Simulation summary

AgAlSnSe4 (I-4) by r2SCAN+rVV10 → rms displacement at 298 K (Ag, c) 0.159 Å, rms displacement at 298 K (Ag, perpendicular to c) 0.165 Å, rms displacement at 298 K (Al, c) 0.110 Å, rms displacement at 298 K (Al, perpendicular to c) 0.124 Å, rms displacement at 298 K (Sn, c) 0.111 Å, rms displacement at 298 K (Sn, perpendicular to c) 0.110 Å
bismuth manganese oxide (Bi12MnO20) (C2) by r2SCAN+U → rms displacement at 298 K (O, a) 0.115 Å, rms displacement at 298 K (O, b) 0.113 Å, rms displacement at 298 K (O, c) 0.116 Å